Crystal & Symmetry & System & Method & Theoretical smallest direct gap [eV] \\
\hline
SnCl2F & I4/mmm & pressure: 2 GPa & HSE & 2.981 \\
In2Sc2YN5 & R3m & uniaxial [0001] strain of +1% & r²SCAN & 1.500 \\